## a-Al2O3 (7.2 OH/nm²), reaction MoF6 → MoF5* + F* at a full inhibitor layer of bis(dimethylamino)dimethylsilane (bound by SiMe2(NMe2)2 + H* → SiC4H12N* + C2H7N; 1.8 per nm²), 1.11 nm² supercell
r2SCAN+rVV10 results
remark: not checked against measurements; from a constrained structure, not a true saddle; one patch of a glass that a learned potential made; other bonds change too; the slab has a lower form; the top may be a constrained point on the way into the layer
change in transition-state energy on inhibition, inhibited minus uninhibited, most favourable site on each surface: 0.64 eV